Calculated properties

| Crystal | Symmetry | Functional | Electrical resistivity at 300 K [μΩ-cm] |
|---|---|---|---|
| PtRuW2 | I4/mmm, No. 139 | PBEsol | 9.4 |